crystal, method, remark, segregation energy from the same defect in bulk RhAl (negative if bound) [eV]
Rh_i diffusion along the Σ3 (111)[11̄0] symmetric tilt boundary in RhAl (CsCl type), RPBE, "not checked against measurements; the defect's lowest form includes an antisite, and might come apart", -5.04